Calculated properties

Compound; Case; Method; Remark; Result
reaction Al(acac)I2* → Al(acac)I* + I* on Al/Cu-terminated η2-CuAl(001) (axes b < c < a); acac: acetylacetonate; r²SCAN+rVV10//rev-vdW-DF2; this method puts whole depositions too far uphill; energy change of the surface reaction, each species adsorbed on its own -0.58 eV
Ru(10-10) at a terrace loading of 6.5 Cl/nm²; etch step *RuO3 + *Cl → RuO3Cl(g) (the Ru is an adatom, and takes Cl from the terrace), 0.92 nm² supercell; r²SCAN+rVV10; "not checked against measurements; r2SCAN+rVV10's magnetism here may be an artefact; the open-shell product is less sure"; "reaction energy to the separated products 5.70 eV; reaction energy of the product desorption step 6.32 eV; energy to desorb the gaseous product from its lowest-energy adsorbed form found 6.58 eV"
I transfer from adsorbed CH3CH2I to the surface, leaving adsorbed C2H5, on Ir(111) already bearing 1.9 MeCp ligands per square nanometer; supercell area of 1.61 nm²; RPBE//rev-vdW-DF2; not checked against measurements; energy change of the surface reaction, each species adsorbed on its own -0.94 eV
reaction Cu(hfac)(cod)* → Cu(CF3C(O)CC(CF3)O)(cod)* + H* on Al/Cu-terminated θ-CuAl2(101); cod: 1,5-cyclooctadiene, hfac: hexafluoroacetylacetonate; r²SCAN+rVV10//rev-vdW-DF2; this method puts whole depositions too far uphill; energy change of the surface reaction, each species adsorbed on its own 0.84 eV
Al(CH3)3* → Al(CH3)2* + CH3* on PF3-precovered (3.3 nm⁻²) Al/Co-terminated CoAl(110); supercell area of 0.91 nm²; optB88-vdW//rev-vdW-DF2; "this method puts whole depositions too far uphill; it may split as it lands; an adsorbed state may be short-lived"; energy change of the surface reaction, each species adsorbed on its own -1.03 eV
vitreous Si2N2O; reaction Si-N + HCl → Si-Cl + H-N of one molecule with one Si-N bond, one 1.72 Å bond picked for low TS energy and forming Si–N–Si angles of 87° and 122°, with 1 O and 3 N on the attacked Si and 3 Si on the leaving N; r²SCAN on r²SCAN+rVV10 geometries; "the same calculation in r2SCAN+rVV10 missed its lab check on reaction energies; a learned potential made the glass; the attacked bond doesn't fully break"; E(product) − E(empty glass) − E(free molecule) 0.49 eV
otherwise H-covered Ge(001)-2×1; reaction CH3* + H* → CH4(g) (recombinative desorption) at facing atoms of two dimer rows (Ge-CH3 and Ge-H), 2.56 nm² cell; HSE06-D3(BJ)//r²SCAN+rVV10; not checked against measurements; "reaction energy to the separated products 1.39 eV; E_rxn, adsorbed final state, no desorption 1.20 eV; E_des (product) 0.19 eV"
the reaction CH3CH2CH* → CH3CH2C* + H* on Si/Ti-terminated Ti5Si3(0001); -; optB88-vdW//rev-vdW-DF2; "not checked against measurements; the program warned about an electronic state"; energy change of the surface reaction, each species adsorbed on its own -1.08 eV
cleavage of hydrogen from surface-bound CH3CH(CH3)NCHCH3, with CH3CH(CH3)NCCH3 and H both staying adsorbed, on Ni2Al3(10-11) terminated by aluminum; -; r²SCAN+rVV10//rev-vdW-DF2; not checked against measurements; energy change of the surface reaction, each species adsorbed on its own -0.04 eV
bare tetragonal W2N(001), of the β-Mo2N type; etch step XeF2(g) → F (on 1 W) + XeF (near the surface, with no covalent bond to it) (XeF2 breaking its Xe-F bond), 1.46 nm² supercell; RPBE//r²SCAN+rVV10; "not checked against measurements; its electronic state is in doubt; the surface is metastable, as it has a lower form"; reaction energy ΔEr from the isolated reactants to the product -3.70 eV
the reaction SiCl2N(CH3)2* → SiClN(CH3)2* + Cl* on Mo/Si-terminated tetragonal MoSi2(110); -; optB88-vdW//rev-vdW-DF2; not checked against measurements; energy change of the surface reaction, each species adsorbed on its own -0.26 eV
α-cristobalite SiO2(101) surface with a single-silanol density of 4.9 nm⁻²; "reaction O-GaEt2* → O-Ga(CH2CH2)* + C2H6 (hydrogen transfer between ligands; following O-H* + GaEt3 → O-GaEt2* + C2H6; the grafted Ga is bonded to one O and one OH of the surface), 1.63 nm² supercell"; rev-vdW-DF2//r²SCAN+rVV10; not checked against measurements; reaction energy to the separated products 2.32 eV
vitreous Hf2Si2O5N2; reaction Si-O + HBr → Si-Br + H-O of one molecule with one Si-O bond, minimum from a search over such bonds; PBE0-D3(BJ) on r²SCAN+rVV10 geometries; "the same calculation in r2SCAN+rVV10 missed its lab check on reaction energies; a learned potential made the glass; the search is unsure in glasses with a metal; the attacked bond doesn't fully break"; E(product) − E(empty glass) − E(free molecule) -0.13 eV
cleavage of hydrogen from surface-bound AlH(CH3), with Al(CH3) and H both staying adsorbed, on NiAl(100) terminated by aluminum; -; rev-vdW-DF2; this method puts whole depositions too far uphill; energy change of the surface reaction, each species adsorbed on its own -0.27 eV
amorphous SnO2; reaction Sn-O + HCl → Sn-Cl + H-O of one molecule with one Sn-O bond, at one 2.22 Å bond picked as typical, with the attacked Sn bonded to 7 O, and the leaving O to 3 Sn at angles of 113° and 139° to the bond; PBE0-D3(BJ) on r²SCAN+rVV10 geometries; "the same calculation in r2SCAN+rVV10 missed its lab check on reaction energies; a learned potential made the glass; other bonds change too; the search is unsure in glasses with a metal; the molecule falls apart with no barrier; the attacked bond doesn't fully break"; E(product) − E(empty glass) − E(free molecule) 2.08 eV
dissociation of adsorbed OH into adsorbed H and O on the Si-terminated (112) surface of tetragonal WSi2 precovered with 14.5 O per nm²; supercell area of 1.24 nm²; optB88-vdW//rev-vdW-DF2; "not checked against measurements; the surface itself rearranges; the layer rearranges into a higher form than its reference, and a lower one may exist; the layer rearranges into a lower form than its reference; the layer has a lower arrangement that the search missed; may include a further rebuilding of the surface"; energy change of the surface reaction, each species adsorbed on its own 0.05 eV